HSE06 hybrid DFT predicts that V_O + H near the interface of a-HfO$_2$ on a-InGaZn$_4$O$_7$ (1.0 Å into the a-HfO$_2$ from interface 1) (remark: one site in one model; the defect moves or rebonds away from this site; a lower structure may be missing; the passivant doesn't stay bonded at the defect; includes a wider rearrangement of the stack; its depth differs with its charge; not checked against measurements) has a binding energy (positive if bound) relative to interstitial H 4.7 Å into the amorphous HfO$_2$, Fermi level at the VBM of amorphous InGaZn$_4$O$_7$ of -1.03 eV, a H dissociation energy to interstitial H 4.7 Å into a-HfO$_2$, E$_F$ at mid-gap of a-InGaZn$_4$O$_7$ of -1.03 eV and an E$_b$ (positive if bound) vs. interstitial H 4.7 Å into amorphous HfO$_2$, E$_F$ at the conduction band minimum of amorphous InGaZn$_4$O$_7$ of -1.03 eV.